Computed values

| Compound | Symmetry | Theory | min. optical phonon freq. at Γ (imag. as negative) [cm⁻¹] |
|---|---|---|---|
| AlAgCuTa | #216 | MACE-MPA-0 (machine-learned potential) | 116.0 |